Calculated properties

According to DFT (PBE), a freestanding sheet of In2PbTe4 (in the PbBi2Te4 lattice) has a work function of 5.3 eV.

According to DFT (PBEsol), a freestanding sheet of tantalum(IV) telluride (TaTe2) has a work function of 5.0 eV.